DFT results

compound	system	functional	remark	log10 of the reaction rate per free site in s⁻¹ from the gas phase at 1 Torr and 25 °C	log10 of the reaction rate per free site in s⁻¹ from the gas phase at 1 Torr and 250 °C	log10 of the reaction rate per free site in s⁻¹ from the gas phase at 1 Torr and 600 °C	common logarithm of the rate coefficient in s⁻¹ for crossing the barrier from the adsorbed state at 25 °C	common logarithm of the rate coefficient in s⁻¹ for crossing the barrier from the adsorbed state at 250 °C	common logarithm of the rate coefficient in s⁻¹ for crossing the barrier from the adsorbed state at 600 °C
(100) silicon with a 2×1 dimer reconstruction and every dimer atom singly F-terminated	etch step (*Si)2(*SiF)CF + HF(g) → (*Si)(*SiF)CHF + *SiF (HF breaking the C-Si back bond; C in place of the reacting Si atom), 1.18 nm² cell	transition-state theory on HSE06-D3(BJ)//r²SCAN+rVV10 with a ωB97M-V cluster correction	r2SCAN+rVV10 missed its lab check on barriers	-23.0	-11.8	-5.8	-18.6	-5.3	1.8